DFT results

According to HSE06, Lu substituting for Au in A15 V3Au [Pm-3n] (1 in 8) has a density of states within about 0.4 eV of the Fermi level of 0.755 states/eV per atom.
According to BEEF-vdW, the point defect Si_Al (next to 9 Al and 3 Ga) in Ag3Ga2Al6 [R-3m] (site fraction 1/24) has a density of states within about 0.4 eV of the Fermi level of 0.344 states/eV per atom.
According to rev-vdW-DF2, LaIrRhAs2 [Cmme] has a density of states within about 0.4 eV of the Fermi level of 0.591 states/eV per atom.
According to HSE06, the point defect Te_As in B8 AlAs (site fraction 1/18) (remark: doubtful) has a density of states within about 0.4 eV of the Fermi level of 0.090 states/eV per atom.
According to MS1, VIr8Ni2 [C2/m] has a density of states within about 0.4 eV of the Fermi level of 0.954 states/eV per atom.
According to AM05, the point defect Sn_As in La2Pd2PAsO2 [P4mm] (site fraction 1/4) has a density of states within about 0.4 eV of the Fermi level of 0.370 states/eV per atom.
At the r2SCAN level, the point defect Ga_Pt (site 2 of 3) in Sr2Pt4NiGe3 [P-4m2] (6.25% Ga doping) shows a density of states within about 0.4 eV of the Fermi level of 0.649 states/eV per atom.
At the r2SCAN+rVV10 level, a neutral C vacancy in Ti5CN4 [I4/mmm] (50-atom cell) shows a density of states within about 0.4 eV of the Fermi level of 0.390 states/eV per atom.
At the HISS level, Sr3Au2Sn2 [C2/m] shows a density of states within about 0.4 eV of the Fermi level of 0.360 states/eV per atom.
At the PBEsol level, Mg2In5Bi [Pbam] shows a density of states within about 0.4 eV of the Fermi level of 0.449 states/eV per atom.
According to r2SCAN, the point defect Va_Pt⁰ (site 4 of 5) in WPt14Pd [P4/mmm] (32-atom host supercell) has a density of states within about 0.4 eV of the Fermi level of 1.091 states/eV per atom.
At the r2SCAN level, AgNi5Te8 [I-4m2] shows a density of states within about 0.4 eV of the Fermi level of 0.619 states/eV per atom.
At the vdW-DF level, the point defect In_Ir in Cu3Au-type TiIr3 (site fraction 1/24) shows a density of states within about 0.4 eV of the Fermi level of 0.701 states/eV per atom.
According to r2SCAN, NiCu11Sn4 [Pmm2] has a density of states within about 0.4 eV of the Fermi level of 0.291 states/eV per atom.
According to HSE06, Ca10PbSb5 [Amm2] (middle pair) (remark: doubtful: the average over energy may be far from the value at the Fermi level itself, and can even change the other way) has a density of states within about 0.4 eV of the Fermi level of 0.175 states/eV per atom.
According to MS-PBEl, BaAlP2O8 [P-3m1] has a density of states within about 0.4 eV of the Fermi level of 0.505 states/eV per atom.
According to PBEsol, LaYCo4 [Pmmm] has a density of states within about 0.4 eV of the Fermi level of 1.015 states/eV per atom, a spin polarisation near the Fermi level of -48.94 % and a largest spin moment on one atom of 0.833 μB.
According to LDA, TiMoGe2Si2 [F222] has a density of states within about 0.4 eV of the Fermi level of 0.396 states/eV per atom.
According to r2SCAN, the point defect Fe_Ir in Ba2IrO4 [I4/mmm] (site fraction 1/5) (remark: doubtful) has a density of states within about 0.4 eV of the Fermi level of 0.300 states/eV per atom, a spin polarisation near the Fermi level of -52.15 % and a net spin moment of the cell of 9.996 μB.
At the rMS-RPBEl level, the point defect Cu_In⁰ (12-fold site) in YCuIn5 [P4/mmm] (28-atom host supercell) shows a density of states within about 0.4 eV of the Fermi level of 0.426 states/eV per atom.
According to r2SCAN, Nb3VCu8 [C2/m] has a density of states within about 0.4 eV of the Fermi level of 0.561 states/eV per atom and an energy of mixing from NbCu2 and VCu2 in the Immm structure of 0.596 meV/atom.
According to LDA, the point defect Au_Sn in Cu3Sn [P6_3/mmc] (25% Au doping) has a density of states within about 0.4 eV of the Fermi level of 0.291 states/eV per atom.
At the r2SCAN level, Cr substituting for W in C14 Be2W [P63/mmc] (1 in 12) shows a density of states within about 0.4 eV of the Fermi level of 0.231 states/eV per atom.
At the mBEEF level, GaAl3N2SbAs [Cm] shows a density of states within about 0.4 eV of the Fermi level of 0.250 states/eV per atom.
At the HSE12 level, Nb3Mo3AgAl [R3] shows a density of states within about 0.4 eV of the Fermi level of 0.725 states/eV per atom.
According to PBEsol, the point defect Va_Al⁰ (8-fold site) in RuCu2Al3 [P4/mmm] (24-atom host supercell) (remark: doubtful) has a density of states within about 0.4 eV of the Fermi level of 0.295 states/eV per atom.
At the r2SCAN+SOC level, Hf5TiN6 [P-6m2] shows a density of states within about 0.4 eV of the Fermi level of 0.242 states/eV per atom.
At the v2-sregTM level, MnFe3Ni8 [F222] shows a density of states within about 0.4 eV of the Fermi level of 0.843 states/eV per atom, a spin polarisation near the Fermi level of -53.25 % and a largest spin moment on one atom of 3.260 μB.
At the r2SCAN-L level, Ti3SnC [Pm-3m] shows a density of states within about 0.4 eV of the Fermi level of 1.180 states/eV per atom.
According to r2SCAN, the point defect Cu_Pd (11-fold site) in Pd2P [P31m] (site fraction 1/18) (remark: doubtful: this method may have relaxed the cell to another structure than the given one) has a density of states within about 0.4 eV of the Fermi level of 0.470 states/eV per atom.
At the PBEsol level, the point defect Ge_C (4-fold site) in Zr2Al2Si2C5 [R-3m] (site fraction 1/15) shows a density of states within about 0.4 eV of the Fermi level of 0.211 states/eV per atom.
At the GAM level, the point defect Sr_Y in LaYAgZn [P4mm] (site fraction 1/8) shows a density of states within about 0.4 eV of the Fermi level of 1.078 states/eV per atom.